* O_i near SiO2/4H-SiC on the polar (0001) and (0001̄) faces (model 3), SiO2/4H-SiC interface 1 (Si face, (0001)), 5.6 Å into the 4H-SiC, bonded to 1 C and 2 Si for q = +2, to 4 Si for q = -2: DFT-r2SCAN (remark: one site in one model; one charge is only metastable; a charge may be bound only by the small cell; the same calculation in HSE06 missed its lab check) 0/-1 trap level above the valence band edge of 4H-SiC 3.07 eV